Simulation summary

clean TiN(100), reaction [C4H12NSi]* + Hf(NMe2)4 → NMe2* + [C4H12NSi]Hf(NMe2)3* (Hf(NMe2)4 = tetrakis(dimethylamido)hafnium) at a full inhibitor layer of bis(dimethylamino)dimethylsilane (bound by SiMe2(NMe2)2 → SiC4H12N* + C2H6N*; 1.1 per nm²), 1.78 nm² surface unit cell, gas-phase pressure of 10 Pa
functional: transition-state theory on optB88-vdW//r2SCAN+rVV10
remark: not checked against measurements; a higher saddle may lie on the way; an unconfirmed saddle; other bonds change too; with estimated vibrations
Arrhenius activation energy for reaction from the adsorbed state (250 °C): 2.56 eV
log10 of the rate constant from the adsorbed state in s⁻¹ at 250 °C: -16.8
log10(k$_{rev}$/s⁻¹) at 250 °C: 4.1
log10(forward TOF / s⁻¹) at 250 °C, without the back reaction: -23.3

clean Mo(110) surface, reaction InMe3 → InMe2* + Me* (InMe3 = trimethylindium) at a full inhibitor layer of butanethiol (bound by BuSH → C4H9S* + ½ H2; 5.9 per nm²), less one molecule per cell,, 1.54 nm² surface unit cell, gas-phase pressure of 10 Pa
functional: transition-state theory on optB88-vdW//r2SCAN+rVV10
remark: not checked against measurements; from a constrained structure, not a true saddle; the inhibitors move aside, over an unknown barrier; the top may be a constrained point on the way into the layer; with estimated vibrations
Arrhenius activation energy for reaction from the adsorbed state (250 °C): 0.71 eV
log10 of the rate constant from the adsorbed state in s⁻¹ at 250 °C: 4.2
log10 of the reaction probability per impingement at T = 250 °C: -7.6